Simulation summary

* the gas-phase dissociative electron attachment e⁻ + Ta(NtBu)(NEtMe) → Ta(NEtMe) + NtBu⁻: PBE0-D3(BJ)//ωB97X-D3(BJ) (remark: not checked against measurements) 0 K thermochemical threshold energy 5.63 eV
* the gas-phase ion-pair formation e⁻ + CCl3O → COCl2⁺ + Cl⁻ + e⁻, parent molecule: trichloromethoxy radical: ωB97M-V//ωB97X-D3(BJ) (remark: not checked against measurements) 0 K thermochemical threshold energy 7.17 eV
* the gas-phase ion-pair formation e⁻ + Sn(OH) → Sn⁺ + OH⁻ + e⁻: CCSD(T)//ωB97X-D3(BJ) (remark: not checked against measurements) 0 K thermochemical threshold energy 9.07 eV
* the gas-phase dissociative ionization e⁻ + MgEt(OH) → MgEt + OH⁺ + 2 e⁻: PBE0-D3(BJ)//ωB97X-D3(BJ) (remark: not checked against measurements) 0 K thermochemical threshold energy 17.39 eV